Within LAK on r2SCAN geometries, an O atom (bonded to 3 Ga; 2.24 Å from the defect) at an O vacancy (charge +2; the missing O was bonded to 4 Ga; nearest metals Ga at 2.1 Å, Ga at 2.2 Å, Ga at 2.3 Å, Ga at 2.4 Å and Ga at 3.3 Å) in Ga2O3 in the amorphous state (remark: such values missed their lab check; a learned potential made the glass; the sign means little, as η is near 1) is found to have an electric quadrupole coupling constant C_Q of the O-17 nucleus of 4.95 MHz.
An O atom (bonded to 4 Zn; 3.72 Å from the defect) at an O vacancy holding two H (charge 0; as two H on metals; the missing O was bonded to 2 In and 2 Zn; nearest metals Zn at 1.9 Å, Zn at 2.3 Å, In at 2.4 Å, In at 2.6 Å and Zn at 2.7 Å) in a-In-Zn-O (cation ratio In:Zn = 1:3) was studied in LAK on r2SCAN geometries (remark: such values missed their lab check; a learned potential made the glass; includes a lasting rearrangement of the glass), where its electric quadrupole coupling constant C_Q of the O-17 nucleus equals -0.42 MHz.
Within HSE06 on r2SCAN geometries, an O atom (bonded to 2 In, 1 Ga and 1 Zn at 1.80 to 2.47 Å) in a-InGaZnO4 cooled at a rate of 3 × 10¹² K/s (defect-free, quenched sample 3) (remark: such values missed their lab check; a learned potential made the glass) is found to have an electric quadrupole coupling constant C_Q of the O-17 nucleus of 2.34 MHz.
Within DFT-r2SCAN, an O atom (bonded to 2 In, 1 Ga and 1 Zn; 2.57 Å from the defect) at interstitial H (charge -1; as H on metal; nearest metals Zn at 1.6 Å, Ga at 1.8 Å, In at 3.0 Å, Zn at 3.5 Å and In at 3.5 Å) in amorphous In-Ga-Zn-O (In:Ga:Zn = 2:1:2) (remark: such values missed their lab check; a learned potential made the glass; usually not the lowest form at this charge; includes a lasting rearrangement of the glass) is found to have an electric quadrupole coupling constant C_Q of the O-17 nucleus of 2.72 MHz and an asymmetry parameter η of the electric field gradient tensor of 0.83.